FePt3 (C2/m) by r²SCAN -> ρλ figure of merit along the worst transport axis 16.6 ×10⁻¹⁶ Ω m²
C7H5NO5Sr (P-1) by r2SCAN+rVV10 -> elastic shear modulus 15.6 GPa, tensile modulus 41.2 GPa, Poisson's ratio σ 0.32, theoretical density 2.39 g/cm3, hydrostatic bulk modulus 33.5 GPa, A^U 3.9
hafnium zirconium oxide HfZr<sub>3</sub>O<sub>8</sub> (P-1) by r²SCAN -> hydrostatic bulk modulus 180 GPa
SrMgPd<sub>2</sub>Al intermetallic (I-4m2) by r²SCAN -> 4d orbital population per Pd atom (occupied states) 9.6, barycentre of the filled part of the Pd 4d band referenced to the Fermi energy -3.31 eV, 3p orbital population per Al atom (occupied states) 2.5, barycentre of the filled part of the Al 3p band referenced to the Fermi energy -2.80 eV